Calculated properties

Formula & Symmetry & Case & Theory & Result \\
\hline
hexagonal Pd$_{8}$Pb$_{3}$Si & P-6m2 & at 12 GPa & r²SCAN & ΔV/V$_{0}$ -7.546 % \\
CrMnBi2 & P-3m1 & - & PBE & total magnetic moment per atom 1.7 μ_B/atom \\